Calculated properties

At the DFT (PBEsol) level, Al$_{4}$NP$_{2}$Sb in P$\bar{4}$m2 (-1.6% (110) biaxial strain) shows a lowest optical phonon at the zone centre (negative if imaginary) of 51.95 cm⁻¹.
At the DFT-LDA level, tetradymite (Bi2Te2S) in R-3m (+3.38% shear strain between [1-100] and [0001]) shows a lowest optical phonon at the zone centre (negative if imaginary) of 37.97 cm⁻¹.
According to DFT (PBEsol), Rb$_{2}$HgF$_{6}$ in Fm$\bar{3}$m has a lowest optical phonon at the zone centre (negative if imaginary) of 46.93 cm⁻¹.
At the DFT (PBEsol) level, LaCoAs in I4$_{1}$md shows a lowest optical phonon at the zone centre (negative if imaginary) of 65.20 cm⁻¹.
According to DFT (PBEsol), SrCu$_{2}$S$_{2}$ in P$\bar{3}$m1 has a lowest optical phonon at the zone centre (negative if imaginary) of 66.49 cm⁻¹.
According to DFT (PBEsol), Sb$_{5}$AlN$_{3}$P$_{3}$ in P3m1 (constrained to the In$_{5}$AlN$_{3}$P$_{3}$ lattice) has a lowest optical phonon at the zone centre (negative if imaginary) of -49.35 cm⁻¹.
According to DFT-LDA, CaInSiH in P3m1 has a lowest optical phonon at the zone centre (negative if imaginary) of 136.0 cm⁻¹.
According to PET-MAD-S 1.6 (machine-learned potential), LiCu$_{3}$TiTe$_{4}$ in P$\bar{4}$3m (+4.5% (111) biaxial strain) has a lowest optical phonon at the zone centre (negative if imaginary) of 56.16 cm⁻¹.
According to GFN1-xTB (tight binding), In$_{2}$Ga$_{2}$AlAs$_{5}$ in Imm2 has a lowest optical phonon at the zone centre (negative if imaginary) of 19.72 cm⁻¹.
According to MACE-MPA-0 (machine-learned potential), NiB in Cmcm (-4.5% strain applied along the [010] axis) has a lowest optical phonon at the zone centre (negative if imaginary) of 211.4 cm⁻¹.
At the PET-OMAD-S+D3(BJ) (machine-learned potential) level, Rb$_{2}$AuAs in Cmcm (constrained to the Cs$_{2}$AuAs lattice) (remark: doubtful: it relaxed to a cell whose proportions differ from the given one's by over 8%) shows a lowest optical phonon at the zone centre (negative if imaginary) of 34.70 cm⁻¹.
At the DFT (r2SCAN) level, BeNaAgSiSe$_{4}$ in I$\bar{4}$ (-2.4% strain applied along the [110] axis) shows a lowest optical phonon at the zone centre (negative if imaginary) of 39.23 cm⁻¹, a mean electronic relative permittivity of 5.880 and a long-wavelength refractive index (mean over directions) of 2.425.
According to r²SCAN+D3(BJ), InAl$_{2}$Se$_{3}$ in C2/m (constrained to the InAl$_{2}$Te$_{3}$ lattice) has a lowest optical phonon at the zone centre (negative if imaginary) of 46.27 cm⁻¹.
According to DFT (r2SCAN), ScGe$_{2}$ in Cmcm (+1% (001) biaxial strain) has a lowest optical phonon at the zone centre (negative if imaginary) of 83.73 cm⁻¹.
At the MACE-MPA-0 (machine-learned potential) level, Ti$_{3}$GaC in Cmcm shows a lowest optical phonon at the zone centre (negative if imaginary) of 116.1 cm⁻¹.
At the PET-MAD-S 1.6 (machine-learned potential) level, W$_{2}$TiSiC$_{4}$ in P3m1 (ε$_{biax}$ = +2% in the (0001) plane, all other strains zero) shows a lowest optical phonon at the zone centre (negative if imaginary) of 74.51 cm⁻¹.